A Ga atom (bonded to 5 O; 3.44 Å from the defect) at interstitial H (charge +1; as a hydroxyl; nearest metals Ga at 2.5 Å, Ga at 2.6 Å, In at 2.7 Å, In at 2.8 Å and In at 2.9 Å) in amorphous In-Ga oxide (In:Ga = 2:1) was studied in r2SCAN (remark: such values missed their lab check; a learned potential made the glass), where its quadrupole coupling C_Q of ⁷¹Ga equals -19.4 MHz and its field-gradient asymmetry η equals 0.80.
Within r2SCAN, a Ga atom (bonded to 4 O; 2.63 Å from the defect) at interstitial H (charge -1; as a hydroxyl; nearest metals Ga at 2.6 Å, Ga at 2.6 Å, In at 2.8 Å, Ga at 3.1 Å and Ga at 3.1 Å) in amorphous InGaO_x (In/Ga = 1/5) (remark: such values missed their lab check; a learned potential made the glass; metals trap two of the electrons, and in HSE06 such forms are almost never as stable as charge +1) is found to have a quadrupole coupling C_Q of ⁷¹Ga of -14.6 MHz and a field-gradient asymmetry η of 0.77.
A Ga atom (bonded to 4 O; 3.76 Å from the defect) at an O vacancy holding two H (charge 0; as two H on metals; the missing O was bonded to 1 Ga and 2 Zn; nearest metals Zn at 1.5 Å, Zn at 2.7 Å, Zn at 2.8 Å, Zn at 3.5 Å and Ga at 3.5 Å) in amorphous InGaZnO4 was studied in LAK on r2SCAN geometries (remark: such values missed their lab check; a learned potential made the glass; the structure isn't a minimum in HSE06; includes a lasting rearrangement of the glass), where its quadrupole coupling C_Q of ⁷¹Ga equals 7.2 MHz.
Within HSE06 on r2SCAN geometries, a Ga atom (bonded to 5 O at 1.85 to 2.07 Å) (the higher in coupling of 2 such) in amorphous multicomponent oxide with In, Ga and Zn cations in a mole ratio of 4:1:1 (defect-free, quenched sample 2) (remark: such values missed their lab check; a learned potential made the glass) is found to have a quadrupole coupling C_Q of ⁷¹Ga of -12.5 MHz.
Within r2SCAN, a Ga atom (neighbours O at 1.84, 1.84 and 1.84 Å; H at 1.64 Å; nearest metal Zn at 2.97 Å; 1.64 Å from the defect) at an O vacancy holding two H (charge 0; as two H on metals; the missing O was bonded to 2 In, 1 Ga and 1 Zn; nearest metals In at 1.6 Å, Ga at 1.8 Å, Zn at 2.7 Å, In at 3.3 Å and Ga at 3.8 Å) in amorphous In-Ga-Zn oxide (In:Ga:Zn = 1:3:2) (remark: such values missed their lab check; a learned potential made the glass; the structure isn't a minimum in HSE06; includes a lasting rearrangement of the glass) is found to have a quadrupole coupling C_Q of ⁷¹Ga of 12.6 MHz and a field-gradient asymmetry η of 0.31.
Within HSE06 on r2SCAN geometries, a Ga atom (bonded to 4 O; 3.91 Å from the defect) at an O vacancy holding two H (charge +2; as one H on metal and a hydroxyl; the missing O was bonded to 4 In; nearest metals In at 2.0 Å, In at 2.3 Å, In at 2.4 Å, In at 2.7 Å and In at 3.6 Å) in amorphous multicomponent oxide with In, Ga and Zn cations in a mole ratio of 2:1:1 (remark: such values missed their lab check; a learned potential made the glass) is found to have a quadrupole coupling C_Q of ⁷¹Ga of 21.9 MHz.
A Ga atom (neighbours O at 1.79, 1.80, 1.93 and 1.96 Å; nearest metal Ga at 3.05 Å; 2.15 Å from the defect) at an O vacancy (charge +2; the missing O was bonded to 1 In and 2 Ga; nearest metals In at 1.9 Å, Ga at 2.0 Å, Ga at 2.1 Å, In at 3.3 Å and In at 3.4 Å) in amorphous InGaO_x (In/Ga = 1/2) was studied in HSE06 on r2SCAN geometries (remark: such values missed their lab check; a learned potential made the glass; includes a lasting rearrangement of the glass; the sign means little, as η is near 1), where its quadrupole coupling C_Q of ⁷¹Ga equals 29.1 MHz and its field-gradient asymmetry η equals 0.90.
Within r2SCAN, a Ga atom (bonded to 4 O; 3.59 Å from the defect) at an O vacancy holding one H (charge -1; as H on metal; the missing O was bonded to 2 In and 2 Zn; nearest metals Zn at 2.0 Å, In at 2.3 Å, In at 2.4 Å, Ga at 2.5 Å and Zn at 2.6 Å) in amorphous multicomponent oxide with In, Ga and Zn cations in a mole ratio of 3:1:1 (remark: such values missed their lab check; a learned potential made the glass; it may ionize in a larger cell; metals trap two of the electrons, and in HSE06 such forms are almost never as stable as charge +1) is found to have a quadrupole coupling C_Q of ⁷¹Ga of -13.1 MHz and a field-gradient asymmetry η of 0.66.
A Ga atom (neighbours O at 1.82, 1.83 and 1.85 Å; H at 1.67 Å; nearest metal Zn at 2.97 Å; 1.67 Å from the defect) at an O vacancy holding one H (charge -1; as H on metal; the missing O was bonded to 1 Ga and 2 Zn; nearest metals Ga at 1.8 Å, Zn at 2.0 Å, Zn at 2.6 Å, Zn at 3.2 Å and Zn at 3.7 Å) in amorphous In-Ga-Zn oxide (In:Ga:Zn = 1:1:2) was studied in HSE06 on r2SCAN geometries (remark: such values missed their lab check; a learned potential made the glass; it may ionize in a larger cell; metals trap two of the electrons, and in HSE06 such forms are almost never as stable as charge +1; includes a lasting rearrangement of the glass; the sign means little, as η is near 1), where its quadrupole coupling C_Q of ⁷¹Ga equals -12.3 MHz and its field-gradient asymmetry η equals 0.94.
Within r2SCAN, a Ga atom (bonded to 5 O; 3.63 Å from the defect) at an O vacancy (charge 0; the missing O was bonded to 1 Ga and 3 Zn; nearest metals Zn at 1.5 Å, Zn at 1.6 Å, Zn at 1.6 Å, Ga at 2.7 Å and In at 3.5 Å) in amorphous multicomponent oxide with In, Ga and Zn cations in a mole ratio of 1:2:1 (remark: such values missed their lab check; a learned potential made the glass; the sign means little, as η is near 1) is found to have a quadrupole coupling C_Q of ⁷¹Ga of 8.5 MHz and a field-gradient asymmetry η of 0.99.
A Ga atom (bonded to 4 O at 1.83 to 1.88 Å) (the higher in coupling of 2 such) in amorphous InGaO_x (In/Ga = 1/1) (defect-free, quenched sample 4) was studied in r2SCAN (remark: such values missed their lab check; a learned potential made the glass), where its quadrupole coupling C_Q of ⁷¹Ga equals 17.9 MHz and its field-gradient asymmetry η equals 0.15.
Within r2SCAN, a Ga atom (bonded to 4 O; 3.89 Å from the defect) at an O vacancy (charge 0; the missing O was bonded to 2 In and 1 Ga; nearest metals In at 1.7 Å, In at 2.3 Å, Ga at 2.4 Å, Ga at 3.1 Å and Zn at 3.5 Å) in amorphous In-Ga-Zn oxide (In:Ga:Zn = 3:1:2) (remark: such values missed their lab check; a learned potential made the glass; it may ionize in a larger cell) is found to have a quadrupole coupling C_Q of ⁷¹Ga of 18.7 MHz and a field-gradient asymmetry η of 0.31.
A Ga atom (bonded to 4 O at 1.80 to 1.98 Å) in amorphous multicomponent oxide with In, Ga and Zn cations in a mole ratio of 2:2:1 (defect-free, quenched sample 3) was studied in LAK on r2SCAN geometries (remark: such values missed their lab check; a learned potential made the glass), where its quadrupole coupling C_Q of ⁷¹Ga equals 28.2 MHz.
A Ga atom (bonded to 4 O; 3.05 Å from the defect) at an O vacancy holding two H (charge 0; as two H on metals; the missing O was bonded to 2 Ga and 2 Zn; nearest metals Ga at 1.9 Å, Zn at 2.3 Å, Zn at 2.7 Å, Zn at 3.0 Å and Ga at 3.0 Å) in amorphous GaZnO_x (Ga/Zn = 1/1) was studied in r2SCAN (remark: such values missed their lab check; a learned potential made the glass), where its quadrupole coupling C_Q of ⁷¹Ga equals -25.7 MHz and its field-gradient asymmetry η equals 0.18.
A Ga atom (bonded to 4 O; 2.74 Å from the defect) at an O vacancy holding one H (charge -1; as H on metal; the missing O was bonded to 1 Ga and 2 Zn; nearest metals Zn at 1.6 Å, Zn at 1.7 Å, Zn at 2.1 Å, Zn at 2.2 Å and Zn at 3.3 Å) in amorphous multicomponent oxide with In, Ga and Zn cations in a mole ratio of 1:1:4 was studied in HSE06 on r2SCAN geometries (remark: such values missed their lab check; a learned potential made the glass; it may ionize in a larger cell; metals trap two of the electrons, and in HSE06 such forms are almost never as stable as charge +1; includes a lasting rearrangement of the glass), where its quadrupole coupling C_Q of ⁷¹Ga equals 9.1 MHz.
Within HSE06 on r2SCAN geometries, a Ga atom (bonded to 4 O; 3.99 Å from the defect) at interstitial H (charge -1; as H on metal; nearest metals In at 1.8 Å, In at 2.1 Å, In at 3.1 Å, In at 3.5 Å and In at 3.7 Å) in amorphous InGaO_x (In/Ga = 3/1) (remark: such values missed their lab check; a learned potential made the glass; usually not the lowest form at this charge) is found to have a quadrupole coupling C_Q of ⁷¹Ga of 18.2 MHz.